DFT results

W2MoSi6 in C2/m; rev-vdW-DF2; density of states within about 0.2 eV of the Fermi level: 0.084 states/eV per atom
CoNbAl6 in C2/m, on the lattice of TiNbAl6; GGA-PBE; density of states within about 0.2 eV of the Fermi level: 0.471 states/eV per atom
ScAlP2 in P4/mmm; GGA-PBE; density of states within about 0.2 eV of the Fermi level: 0.175 states/eV per atom; mean Fermi velocity: 5.999 10⁵ m/s
LiCu2 in P6/mmm; GGA-PBE; density of states within about 0.2 eV of the Fermi level: 0.282 states/eV per atom; mean Fermi velocity: 9.992 10⁵ m/s
NbWS2Te2 in P3m1, +3% uniaxial strain along [11-20]; optB86b-vdW; density of states within about 0.2 eV of the Fermi level: 0.646 states/eV per atom
CoCuAl2 in P4/mmm, +3% [001] uniaxial strain; LAK; density of states within about 0.2 eV of the Fermi level: 0.292 states/eV per atom; mean Fermi velocity: 6.756 10⁵ m/s; spin polarisation near the Fermi level: -8.30 %; largest spin moment on one atom: 0.827 μB
B4NPSb2 in R3m; GGA-PBE; density of states within about 0.2 eV of the Fermi level: 0.106 states/eV per atom
SnSi4CGe4 in R3m; GFN1-xTB (tight binding); density of states within about 0.2 eV of the Fermi level: 0.115 states/eV per atom